Computed values

Task: estimate the AM05 result for a neutral Ti-on-Zr antisite (site 2 of 3) in N4Ti5Zr3 (space group Amm2, orthorhombic) (24-atom supercell).
Answer: N(E) within ~0.4 eV of E_F 0.548 states/eV per atom

Q: What does DFT (LDA) give for NbSe6TaW (space group Cm, monoclinic) (remark: doubtful: the average over energy may be far from the value at the Fermi level itself, and can even change the other way)?
A: The N(E) within ~0.4 eV of E_F is 0.412 states/eV per atom.

Task: estimate the DFT-PBEsol result for a Zr atom occupying a Hf lattice site in tetratantalum hafnium pentacarbide (space group R-3m, rhombohedral) (1/4 substitution).
Answer: N(E) within ~0.4 eV of E_F 0.285 states/eV per atom

Task: estimate the optB86b-vdW result for Hg7K2 (space group P-3m1, trigonal).
Answer: N(E) within ~0.4 eV of E_F 0.353 states/eV per atom

Q: What does DFT-PBE give for a Bi atom occupying a Mo lattice site (site 2 of 2) in Mo2ReS8W (space group Pmm2, orthorhombic) (1/4 substitution)?
A: The N(E) within ~0.4 eV of E_F is 0.410 states/eV per atom.

Q: What does DFT-PBEsol give for a Cd atom occupying a Li lattice site (3-fold site) in CaLiSn (space group P-6m2, hexagonal) (1/12 substitution) (remark: doubtful)?
A: The N(E) within ~0.4 eV of E_F is 0.344 states/eV per atom.

Q: What does DFT-PBE give for a P atom occupying a Ge lattice site (site 2 of 2) in C3Ge2Si4Sn (space group Cm, monoclinic) (1/6 substitution)?
A: The N(E) within ~0.4 eV of E_F is 0.184 states/eV per atom.

Task: estimate the DFT-r2SCAN result for a Si atom occupying a Ga lattice site (next to 3 P and 1 Sb) in Ga2PSb (space group P3m1, trigonal) (1/18 substitution).
Answer: N(E) within ~0.4 eV of E_F 0.151 states/eV per atom

Q: What does PBE+D3(BJ) give for a neutral W vacancy in TaWS3Se (space group P3m1) (24-atom cell)?
A: The N(E) within ~0.4 eV of E_F is 0.606 states/eV per atom.

Q: What does DFT-PBEsol give for a neutral As vacancy in As4Mo5 (space group I4/m, tetragonal) (27-atom supercell)?
A: The N(E) within ~0.4 eV of E_F is 0.582 states/eV per atom.

Task: estimate the DFT (LDA) result for PdSi4TiZr2 (space group Pm, monoclinic).
Answer: N(E) within ~0.4 eV of E_F 0.461 states/eV per atom

Task: estimate the r2SCAN+D3(BJ)-ATM result for O4TiV (space group Pc, monoclinic).
Answer: N(E) within ~0.4 eV of E_F 0.256 states/eV per atom, spin polarisation of the electronic states near the Fermi level 99.68 % and largest local magnetic moment (spin contribution) 0.808 μB

Q: What does DFT (LDA) give for Se substituting for S in Zr2CS MAX phase (space group P63/mmc) (1 in 8)?
A: The N(E) within ~0.4 eV of E_F is 0.240 states/eV per atom.

Task: estimate the DFT-PBE result for Bi substituting for Ta (next to 6 C) in TaMoCN (space group P3m1) (1 in 8).
Answer: N(E) within ~0.4 eV of E_F 0.323 states/eV per atom

Task: estimate the DFT-PBEsol result for TiNbO4 (space group Pmma).
Answer: N(E) within ~0.4 eV of E_F 0.596 states/eV per atom

Q: What does PBE+rVV10L give for N5Ta4 (space group I4/m, tetragonal)?
A: The N(E) within ~0.4 eV of E_F is 0.198 states/eV per atom.

Q: What does PW91 give for a neutral Si vacancy in ditantalum silicide (space group Fm-3m, cubic) (24-atom supercell)?
A: The N(E) within ~0.4 eV of E_F is 0.714 states/eV per atom.

Q: What does DFT-PBE give for NbC (space group P63/mmc)?
A: The N(E) within ~0.4 eV of E_F is 0.484 states/eV per atom.

Q: What does DFT-PBE give for an Al atom occupying a Si lattice site (site 2 of 5) in NiPt4Si5 (space group P3m1, trigonal) (doped with 20% aluminum)?
A: The N(E) within ~0.4 eV of E_F is 0.373 states/eV per atom.

Task: estimate the DFT-PBE result for Co3RuSi8 (space group Pm-3m).
Answer: N(E) within ~0.4 eV of E_F 0.460 states/eV per atom

Q: What does DFT-PBEsol give for C5Hf6 (space group C2/m, monoclinic)?
A: The N(E) within ~0.4 eV of E_F is 0.233 states/eV per atom.

Task: estimate the vdW-DF-C09 result for a S atom occupying a Se lattice site (5-fold site) in wilkmanite (trinickel tetraselenide) (space group C2/m, monoclinic) (doped with 25% sulfur).
Answer: N(E) within ~0.4 eV of E_F 0.655 states/eV per atom

Task: estimate the DFT-PBE result for CSi7 (space group P-4m2, tetragonal).
Answer: N(E) within ~0.4 eV of E_F 0.075 states/eV per atom

Task: estimate the DFT (LDA) result for TaMoAs4 (space group P1).
Answer: N(E) within ~0.4 eV of E_F 0.408 states/eV per atom